vdW-DF-cx predicts that the (11-20) surface of B2PSb (R3m) (6.9 Å film) (remark: doubtful: it includes the strain energy of another functional's geometry) has a specific surface energy of 1.40 J m⁻².

DFT (LDA) predicts that the (100) surface of zinc telluride (ZnTe) (P4₂/mnm) (7.4 Å slab) (remark: doubtful: it includes the strain energy of another functional's geometry) has a specific surface energy of 0.17 J m⁻². Measurements on ZnTe (F-43m) find a surface energy of 0.56 J/m² ((110) face, fracture energy, fracture experiments).

DFT (LDA) gives the (001) surface of lanthanum iridium germanide LaIr₄Ge₆ (I4̄2m) (4.5 Å slab) (remark: doubtful: it includes the strain energy of another functional's geometry) a specific surface energy of 1.47 J m⁻².

hybrid DFT (HSE06) gives the (100) surface of TiAu4 (I4/m) (12.9 Å film) (remark: doubtful: it includes the strain energy of another functional's geometry) a specific surface energy of 1.71 J m⁻².

DFT (PBEsol) predicts that the (100) surface of magnesium lanthanum iridium germanide MgLaIrGe₂ (I4̄m2) (12.5 Å slab) has a specific surface energy of 1.37 J m⁻².

MS-PBEl gives the (100) surface of ditantalum silicide (Ta₂Si) (Pnma) (6.7 Å slab) (remark: doubtful: it includes the strain energy of another functional's geometry) a specific surface energy of 3.25 J m⁻².

SCAN+rVV10 gives the (110) surface of intermetallic Au₄Al₃ (I4/mmm) (12.2 Å slab) (remark: doubtful: it includes the strain energy of another functional's geometry) a specific surface energy of 1.00 J m⁻².

r²SCAN+SOC gives the (100) surface of tantalum niobium carbide TaNb₂C₃ (P4/nmm) (4.7 Å slab) a specific surface energy of 3.45 J m⁻².